Computed values

At the r²SCAN+rVV10 level, a shorted capacitor of wurtzite Al0.67Sc0.33N (0001) between Pt(111) electrodes (8 cation planes thick, ordered alloy with zigzag chains of the rarer cation, fcc Pt strained to fit the film, single domain, with 1/3 O added for each outermost cation at its top interface, polarized away from the top interface) (remark: not checked against measurements; an interface reacted) shows a zero-field out-of-plane polarisation of the structure at the film centre, referenced to the layered hexagonal structure of 110.8 μC/cm², a mid-film electric displacement of 112.9 μC/cm² and an out-of-plane lattice strain in the center of the film relative to bulk under the same in-plane strain of 0.5 %.

According to r²SCAN+rVV10, a short-circuited W(110)/Hf₀.₅Zr₀.₅O₂(001)/W(110) capacitor with a polar Pca2_1 film (8 cation planes, ordered alloy, strained bcc W (film lattice), abrupt monodomain, P vs cubic fluorite, top interface with 100% V outermost cations and +1/2 O per outermost cation, P away from the top interface) (remark: not checked against measurements) has a polarisation perpendicular to the film for its central atomic structure at E = 0, relative to Fm-3m fluorite of 54.5 μC/cm², an out-of-plane lattice strain in the center of the film relative to bulk under the same in-plane strain of -0.1 % and a mean out-of-plane polar cation–anion displacement δz in the bulk crystal of 0.29 angstrom.

At the r²SCAN+rVV10 level, the short-circuited Al/BaTiO₃/Al heterostructure (tetragonal P4mm film, all layers (001)-oriented) (16 cation planes thick, ending in TiO2 below and BaO above, fcc Al strained to fit the film, started as one domain, polarized away from the top interface) (remark: not checked against measurements; an electrode reconstructed; carriers spilled into the film in r2SCAN+rVV10, so barriers and fields reflect a pinned band edge, not the interface) shows a zero-field polarization Pz of the local structure in the middle of the film of 28.7 μC/cm² and a mid-film electric displacement of 29.1 μC/cm².

According to r²SCAN+rVV10, a wurtzite Al₀.₆₇Sc₀.₃₃N(0001) film sandwiched between Ti-terminated TiN(111) electrodes under short-circuit conditions (8 cation planes thick, ordered alloy with zigzag chains of the rarer cation, rock-salt TiN strained to fit the film, single domain, with Mg in place of all the outermost cations at its top interface, polarized toward the top interface) (remark: not checked against measurements; the electrode is strained by up to 5.6%; an interface reacted) has a zero-field out-of-plane polarisation of the structure at the film centre, referenced to the layered hexagonal structure of 109.0 μC/cm², a mid-film electric displacement of 111.0 μC/cm² and an out-of-plane lattice strain in the center of the film relative to bulk under the same in-plane strain of 0.4 %.

According to r²SCAN+rVV10, a HfN(001)/Pca2_1-Hf₀.₅Zr₀.₅O₂(001)/HfN(001) capacitor under short-circuit boundary conditions (ordered alloy, 8 cation layers thick, HfN (NaCl structure) strained to the film's in-plane lattice, single-domain state, abrupt interfaces, polarization zero at cubic fluorite) (remark: not checked against measurements; the film became distorted at an interface) has a polarisation perpendicular to the film for its central atomic structure at E = 0, relative to Fm-3m fluorite of 45.2 μC/cm², a mid-film electric displacement of 42.7 μC/cm², an out-of-plane lattice strain in the center of the film relative to bulk under the same in-plane strain of 0.3 % and a mean out-of-plane polar cation–anion displacement δz in the bulk crystal of 0.29 angstrom.

According to r²SCAN+rVV10, a short-circuited Mo(110)/ZrO₂(001)/Mo(110) capacitor with a polar Pca2_1 film (8 cation planes thick, bcc Mo strained to fit the film, abrupt single-domain model, polarization counted from cubic fluorite, with 1/2 O removed for each outermost cation at its top interface, polarized away from the top interface) (remark: not checked against measurements) has a polarisation perpendicular to the film for its central atomic structure at E = 0, relative to Fm-3m fluorite of 54.2 μC/cm², a mid-film electric displacement of 54.4 μC/cm², an out-of-plane lattice strain in the center of the film relative to bulk under the same in-plane strain of -0.1 % and a mean out-of-plane polar cation–anion displacement δz in the bulk crystal of 0.29 angstrom.

At the r²SCAN+rVV10 level, a shorted capacitor of wurtzite GaN (0001) between V(110) electrodes (8 cation planes thick, bcc V strained to fit the film, single domain) (remark: not checked against measurements; an interface reacted; a band edge is near the Fermi level in r2SCAN+rVV10, so carriers may spill into the film) shows a zero-field out-of-plane polarisation of the structure at the film centre, referenced to the layered hexagonal structure of 136.7 μC/cm² and a mid-film electric displacement of 140.1 μC/cm².

At the r²SCAN+rVV10 level, a shorted capacitor of polar (Pca21) ZrO2 (111) between Ru(0001) electrodes (6 cation planes thick, hcp Ru strained to fit the film, abrupt single-domain model, polarization counted from cubic fluorite, with 1/2 O added for each outermost cation at its top interface, polarized toward the top interface) (remark: not checked against measurements) shows a polarisation perpendicular to the film for its central atomic structure at E = 0, relative to Fm-3m fluorite of 39.4 μC/cm², a mid-film electric displacement of 41.2 μC/cm², an out-of-plane lattice strain in the center of the film relative to bulk under the same in-plane strain of -0.1 % and a mean out-of-plane polar cation–anion displacement δz in the bulk crystal of 0.17 angstrom.

At the r²SCAN+rVV10 level, a shorted capacitor of wurtzite AlN (0001) between Pt(111) electrodes (8 cation planes thick, fcc Pt strained to fit the film, single domain, with 1/3 F added for each outermost cation at its top interface, polarized toward the top interface) (remark: not checked against measurements; an electrode reconstructed) shows a zero-field out-of-plane polarisation of the structure at the film centre, referenced to the layered hexagonal structure of 133.3 μC/cm², a mid-film electric displacement of 131.9 μC/cm² and an out-of-plane lattice strain in the center of the film relative to bulk under the same in-plane strain of -0.1 %.

According to r²SCAN+rVV10, the short-circuited Ir/PbZr₀.₅Ti₀.₅O₃/Ir heterostructure (tetragonal P4mm film, all layers (001)-oriented) (16 cation planes thick, ending in (Zr,Ti)O2 below and PbO above, ordered alloy, fcc Ir strained to fit the film, abrupt single-domain model, polarized toward the top interface) (remark: not checked against measurements) has a zero-field polarization Pz of the local structure in the middle of the film of 86.2 μC/cm², a mid-film electric displacement of 86.6 μC/cm², an out-of-plane lattice strain in the center of the film relative to bulk under the same in-plane strain of 0.3 % and a mean out-of-plane polar cation–anion displacement δz in the bulk crystal of 0.42 angstrom.